Simulation summary

Within r2SCAN, Y$_{4}$N$_{2}$Se$_{2}$S (space group #12) is found to have a bulk modulus of 77 GPa.
Within r2SCAN+rVV10, Ta$_{2}$AuCuSe$_{5}$ (space group #156) is found to have a magnetic moment of 0.00 μB/atom.
Within r2SCAN+U, Ni$_{3}$Zn$_{3}$Cd$_{2}$Mg$_{13}$O$_{21}$ (space group #8) is found to have a shear modulus of 104 GPa and a Young's modulus of 259 GPa.
Within r2SCAN+rVV10, ScAlZrSe5 (space group P-1) is found to have a volume of 25.7 Å³/atom.
In2MoO5 (space group Immm) was studied in r2SCAN+U, where its volume equals 14.4 Å³/atom.
InNiCr$_{2}$ (space group #35) was studied in r2SCAN, where its formation energy equals -0.02 eV/atom.
Within r2SCAN+U, VAs$_{2}$O$_{5}$ (space group #36) is found to have a spin polarisation of a current along its best direction of 0.00 %, a largest altermagnetic splitting of 0.00 eV, a mean altermagnetic splitting of 0.000 eV and a lead of the best altermagnetic order over the best other of -0.5 meV per magnetic atom.
SnAuMnNbSi (space group #12) was studied in r2SCAN, where its volume equals 17.7 Å³/atom.
Cs2GeSi (space group P-42c) was studied in HSE06, where its computed band gap equals 1.96 eV.
CrSm$_{2}$N$_{3}$ (space group #71) was studied in r2SCAN (remark: 4f moments left out), where its largest atomic moment equals 2.00 μB, its magnetisation equals 0.00 T, its size of the spin polarisation at Fermi level equals 0.00 % and its lead of parallel spins over the best other order equals -197 meV per magnetic atom.
Within r2SCAN, a (20$\bar{1}$) slab of V$_{8}$CuO$_{20}$ (space group #10) is found to have a surface energy of 0.35 J/m2.
Measurements on Al2O3 (R-3c) find a linear thermal expansion coefficient of 7 10⁻⁶/K (sapphire, single crystal, along c). sapphire (Al$_{2}$O$_{3}$) was studied in a learned potential, quasi-harmonic to first order, on a structure that the potential relaxed and DFT didn't, where its thermal expansion along c at 300 K by a learned potential equals 5.7 10⁻⁶/K.